compound; symmetry; system; method; remark; result
rhombohedral Ir3Te2; R32; -; DFT (r2SCAN); -; computed bandgap 0.00 eV
orthorhombic Pt5Mo3; Pmm2; -; EAM (force field); -; "G_VRH 37.27 GPa; isotropic Young's modulus in the Voigt–Reuss–Hill (VRH) scheme 105.5 GPa; Voigt-Reuss-Hill Poisson ratio ν_VRH 0.416; v_L (polycrystal) 3.895 km s⁻¹; transverse sound velocity v_t of the polycrystalline aggregate 1.478 km s⁻¹; θ_D^el 200.8 K"
orthorhombic AlNiRhMn; Pmmm; -; PBEsol+SOC; -; net spin moment 1.10 μB per atom
rhombohedral SnLa4Mg3; R-3m; on the lattice of Mg3Y4Sn; hybrid DFT (HSE06); -; computed bandgap 0.00 eV
Ti4S3SeTe4; P3m1; on the lattice of Mo4S3SeTe4; rev-vdW-DF2; doubtful; N(E) within ~0.4 eV of E_F 0.858 states/eV per atom
cubic Cu3MoS4; P-43m; -; DFT (r2SCAN); -; "unit-cell parameter a 5.452 Å; density 4.251 g cm⁻³; mean distance to the closest neighbouring atom 2.302 Å"
monoclinic MnHf2Te4; C2/m; -; SevenNet-l3i5 (machine-learned potential); -; lowest Γ-point phonon frequency excluding acoustic modes (imaginary reported as negative) 44.62 1/cm
monoclinic C9H4BrN3S2; P2_1/c; -; PBEsol0; -; computed bandgap 3.01 eV